Calculated properties

Calculations on the reaction La* + Cl* + HNMe2(g) → La(NMe2)* + HCl(g) at a top La atom (originally bonded to 8 Cl) on LaCl₃(101̄0) surface (surface area of 1.96 nm² per cell) with RPBE//r2SCAN+rVV10 (remark: not checked against measurements) yield a reaction energy of the ligand's uptake of 1.78 eV.
With rev-vdW-DF2//r2SCAN+rVV10, we obtain for the reaction Hf(OiPr)3* + Cl* + iPrOH(g) → Hf(OiPr)4* + HCl(g) at a top Hf atom (originally bonded to 4 O and 3 Cl) on surface-chlorinated monoclinic HfO₂(1̄11) (Cl coverage: 9.2 atoms/nm²) (surface area of 1.31 nm² per cell) (remark: not checked against measurements; a state may be metastable; includes the strain of a crowded layer; may include a rearrangement of the surface) a reaction energy of the ligand's uptake of 0.64 eV.
Calculations on the reaction CuCl2* + TMEDA(g) → CuCl2(TMEDA)* (TMEDA = tetramethylethylenediamine) at a top Cu atom (originally bonded to 3 O) on clean (111) surface of CuO (surface area of 1.39 nm² per cell) with RPBE//r2SCAN+rVV10 (remark: not checked against measurements; a state may be metastable; another spin state is close in energy; its electronic state is in doubt; r2SCAN+rVV10 distorts this crystal's cell) yield a reaction energy of the ligand's uptake of -0.22 eV.
With RPBE//r2SCAN+rVV10, we obtain for the reaction Al(OCH3)* + F* + CH3OH(g) → Al(OCH3)2* + HF(g) at a top Al atom (originally bonded to 3 N and 3 F) on 3/4-ML F-covered AlN(0001) (ML = one F per top Al) (surface area of 1.33 nm² per cell) (remark: not checked against measurements; a state may be metastable; the polar slab has an unscreened field) a reaction energy of the ligand's uptake of 0.34 eV.